A neutral B interstitial defect (B$_{\mathrm{i}}$) in IrIn$_5$ in No. 140 (24-atom supercell, Ir-rich conditions) was studied in PBEsol (remark: doubtful), where its formation energy equals 1.84 eV.
Within PET-MAD-S 1.6 (machine-learned potential), a neutral Hf interstitial in Hf5Ga2Sb in Fmmm (32-atom cell, from the pure elements) is found to have a formation energy of 4.43 eV.
A neutral Pd vacancy (site 1 of 2) in CaPd6In6 in C2/m (26-atom cell, from the pure elements) was studied in vdW-DF3-opt2 (remark: doubtful: it includes the strain energy of another functional's geometry), where its formation energy equals 1.45 eV.
Within MACE-MPA-0 (machine-learned potential), a neutral Pd vacancy defect (Vac$_{\mathrm{Pd}}$) in YPdGa$_2$Al$_4$ in No. 123 (vs. pure elements, 32 atoms/cell) is found to have a formation energy of 2.88 eV.
Within PBEsol, a neutral O interstitial in Ag2GaAl6 in C2/m (27-atom cell, from the pure elements) is found to have a formation energy of -3.43 eV.
A neutral Zr-on-Hf antisite (site 1 of 2) in Hf2ZrTaS8 in P2/m (24-atom cell, from the pure elements) was studied in HSE06+D3(BJ) (remark: doubtful: it includes the strain energy of another functional's geometry), where its formation energy equals 0.07 eV.
Within PBEsol, a neutral In-on-Ga antisite (In$_{\mathrm{Ga}}$) in ordered In$_{0.6}$Ga$_{0.4}$N in No. 44 (vs. pure elements, 30 atoms/cell) is found to have a formation energy of 1.20 eV.
Within r2SCAN, a neutral Au vacancy defect (Vac$_{\mathrm{Au}}$) in Ti$_5$Au$_2$Al in No. 139 (vs. pure elements, 32 atoms/cell) is found to have a formation energy of 2.12 eV.